Br₄Cl₂Rb₂Sn in C2/m
functional: mTASK
electron band mass: 0.66 m0

CdCsP in P4/nmm
functional: HSE06 hybrid DFT
electron band mass: 0.27 m0

Cs₂F₆K₃Li in C2
functional: r2SCAN+D4
electron band mass: 0.59 m0

B₂Cl₂O₃Sn in P31m
functional: r2SCAN meta-GGA
electron band mass: 0.72 m0

AsITe in P6₃mc
functional: r2SCAN+D3(BJ)
electron band mass: 0.25 m0

Na3AsSe4 in I-43m
functional: r2SCAN meta-GGA
electron band mass: 0.49 m0

Ca₄F₄SSe in C2/m
functional: r2SCAN meta-GGA
electron band mass: 0.62 m0

Br₅FrK₄ in Immm
functional: HLE16
electron band mass: 0.50 m0

Cu₂S₂SeSi in Imm2
functional: r2SCAN meta-GGA
electron band mass: 0.33 m0

CaCu₂GeS₄ in I222
functional: DFT (PBEsol)
electron band mass: 0.22 m0

CdZn3O4 in P-4m2
functional: r2SCAN meta-GGA
electron band mass: 0.13 m0

TlHCl in I4/mmm
functional: MN15-L
remark: doubtful
electron band mass: 1.43 m0

BaLi₂O₄Ti in I4̄2m
functional: PBEsol+U
electron band mass: 1.16 m0

InN₄ScY₂ in C2/m
functional: r2SCAN meta-GGA
electron band mass: 0.39 m0

ZnTl2Se4 in P-42m
functional: r2SCAN meta-GGA
electron band mass: 0.07 m0

Na2PtS2 in Immm
functional: DFT-LDA
remark: doubtful
electron band mass: 0.38 m0

F₂LaS₂Sb in Pmn2₁
functional: r2SCAN+D3(BJ)
electron band mass: 0.60 m0

Mg₂O₄Pd in Cmmm
functional: DFT (PBEsol)
remark: doubtful
electron band mass: 0.74 m0

BeS₂Zn in P4̄m2
functional: mBEEF
electron band mass: 0.45 m0

AgO₂Y in P2/m
functional: rMS-RPBEl
electron band mass: 0.39 m0

YInS2 in R-3m
functional: r2SCAN meta-GGA
electron band mass: 1.09 m0

CsRbSSb₂Te₃ in P1
functional: r2SCAN+D3(BJ)-ATM
electron band mass: 1.03 m0

BrCsF₂ in R3̄m
functional: vdW-DF-cx
electron band mass: 1.42 m0

Br₂Fr in C2/m
functional: LAK
electron band mass: 1.06 m0

Cd₂Mg₂Se₅TeZn₂ in Pm
functional: DFT (PBEsol)
electron band mass: 0.10 m0

La₄N₂S₂Se in C2/m
functional: r2SCAN meta-GGA
electron band mass: 1.01 m0

H₂Sc₂SeTe in P6̄m2
functional: r2SCAN meta-GGA
electron band mass: 0.30 m0

Al₂S₂Se in Cc
functional: r2SCAN meta-GGA
remark: doubtful
electron band mass: 0.31 m0

KPbSb in P63mc
functional: LDA (VWN)
remark: doubtful: the gap is so narrow that the bands may be inverted
electron band mass: 0.23 m0

CsHSn in Ama2
functional: HSE06 hybrid DFT
electron band mass: 0.26 m0

Al₂GaN₄Sc in R3m
functional: SOGGA
remark: doubtful
electron band mass: 0.25 m0

AuInS₂ in R3̄m
functional: HSE06 hybrid DFT
electron band mass: 0.22 m0